Calculated properties

Hf3Co2Ag3 (space group P-62m)
functional: MS-B86bl
density of states within about 0.2 eV of the Fermi energy: 0.596 states/eV per atom

MnV4Co2Pd (space group I4/mmm)
functional: r²SCAN
remark: doubtful
density of states within about 0.2 eV of the Fermi energy: 0.877 states/eV per atom
spin polarization around the Fermi energy: 64.62 %
largest local magnetic moment (spin contribution): 2.611 μB

NiAu (space group No. 166)
functional: AM05
density of states within about 0.2 eV of the Fermi energy: 1.300 states/eV per atom
mean Fermi speed: 2.876 10⁵ m/s
spin polarization around the Fermi energy: -67.04 %
largest local magnetic moment (spin contribution): 0.434 μB

RhPt5 (space group No. 123), +4.5% isotropic strain within the (001) plane
functional: r2SCAN+rVV10
density of states within about 0.2 eV of the Fermi energy: 1.751 states/eV per atom

ZrCo4Al5 (space group P4/mmm)
functional: r²SCAN
density of states within about 0.2 eV of the Fermi energy: 0.379 states/eV per atom

RhPt5Ag4 (space group No. 123)
functional: LDA
density of states within about 0.2 eV of the Fermi energy: 0.955 states/eV per atom

MoSn2S2Se4 (space group No. 156), external pressure of 3 GPa
functional: HSE06
density of states within about 0.2 eV of the Fermi energy: 0.082 states/eV per atom

AlB2-type hafnium diboride, +1% [1-100] uniaxial strain
functional: PBEsol
density of states within about 0.2 eV of the Fermi energy: 0.106 states/eV per atom
total energy per atom referenced to zero strain: 1.613 meV atom⁻¹
uniaxial stress σ (positive in tension): 5.655 GPa